crystal; symmetry; functional; remark; result
Mg4ZnO5; Immm; DFT-PBEsol; without LO-TO splitting; maximum zone-center phonon frequency (no LO-TO splitting) 609 cm-1
BaSr5Si2O10; Fmm2; DFT-PBEsol; -; bulk modulus K 77 GPa